Simulation summary

- rhombohedral K2Ba2Pt (space group #166): a calculation of the electrons' pair interaction (RPA screening on LDA's bands) electron-electron repulsion parameter μ 0.29
- rock-salt VC: a calculation of the electrons' pair interaction (RPA screening on LDA's bands) electron-electron repulsion parameter μ 0.32